{"compound": "Ca2NiO4", "space_group": "I4/mmm", "system": "ferromagnetic", "method": "HSE06", "remark": "doubtful: the run may have ended in a false, metastable or unconverged electronic or spin state", "magnetization M [μB per atom]": 0.00}
{"compound": "Fe5Pd6Ge", "space_group": "Immm", "method": "SOGGA11", "magnetization M [μB per atom]": 1.34}
{"compound": "CeGd2In3", "space_group": "P4/mmm", "method": "HSE06", "magnetization M [μB per atom]": 2.78}
{"compound": "MnRuRhGe", "space_group": "F-43m", "system": "-1% equibiaxial strain in (001)", "method": "PBEsol", "magnetization M [μB per atom]": 1.00}